PdPt [P-3m1] / PET-OMat-S (machine-learned potential) / E_f: 0.0 eV per atom
Ga7InP8 [P3m1] / MACE-MPA-0 (machine-learned potential) / cell volume per atom: 22 Å³ per atom